Computed values

Ce₂O₂Se (cerium oxyselenide) (P3̄m1) by SOGGA => magnetic moment per atom 0.4 Bohr magnetons per atom
ZrCoPtZn (F-43m), on the lattice of ZrCoNiZn by DFT-r2SCAN => magnetic moment per atom 0.3 Bohr magnetons per atom
VInAsF₆ (P3), on the lattice of VInSbF6 by mBJ => magnetic moment per atom 0.3 Bohr magnetons per atom
Zr₄WCr (P4/mmm), on the lattice of Ta4WCr by LAK (remark: doubtful) => magnetic moment per atom 0.2 Bohr magnetons per atom
Ba₂LaRuO₆ (R3̄) by MGGAC (remark: not the ground state) => magnetic moment per atom 0.3 Bohr magnetons per atom
SmIrPt (Imma) by r2SCAN+SOC => magnetic moment per atom 1.8 Bohr magnetons per atom
La3Fe6Si2Ge (C2/m) by r2SCAN+rVV10 => magnetic moment per atom 0.9 Bohr magnetons per atom
Fe₂NiZnN (P4/mmm) by DFT-r2SCAN => magnetic moment per atom 1.0 Bohr magnetons per atom
Mg2Er (I41/amd) by DFT-PBEsol => magnetic moment per atom 0.8 Bohr magnetons per atom
Na₃MnH₆ (R3̄), -3.6% biaxial strain in the (11-20) plane, other dimensions held by PBEsol+SOC => magnetic moment per atom 0.2 Bohr magnetons per atom
EuMnCoP2 (I-4m2) by DFT-r2SCAN (remark: doubtful: it relaxed to a cell whose proportions differ from the given one's by over 8%) => magnetic moment per atom 1.8 Bohr magnetons per atom
CoCu5 (Cmmm) by DFT-PBEsol => magnetic moment per atom 0.2 Bohr magnetons per atom